| Compound | Space group | System | Theory | Mean NN distance [Å] | avg. NN distance at the Cd site (4 neighbors) [Å] |
|---|---|---|---|---|---|
| CaCdO2 | P4/mmm, no. 123 | cell parameters taken from CaCuO2 | PBEsol | 2.054 | 1.912 |